Simulation summary

- Ga4Al3SbAs6 [#160]: HSE06 V/N 23.8 Å³ per atom
- Pb5SnTe6 [#12]: MACE-MPA-0 (machine-learned potential) lowest q = 0 optical phonon frequency ν_opt (minus sign if imaginary) 24.78 1/cm
- GaAl6NAs6 [Cm], +2.4% uniaxial strain along [100]: r2SCAN hole effective mass mh* harmonically averaged over directions 0.358 mₑ, energy relative to the unstrained structure 3.209 meV per atom, axial stress under uniaxial loading (tensile positive) 2.138 GPa
- KCaTa2O6 [#65]: SevenNet-0 (machine-learned potential) lowest q = 0 optical phonon frequency ν_opt (minus sign if imaginary) -68.62 1/cm